We ran r²SCAN on Pd2AsTe (space group P-6m2, no. 187) and found that its volume is 19.7 Å³/atom.
We ran r²SCAN on Rb2CdFCl3 (space group Immm) and found that its volume is 27.6 Å³/atom.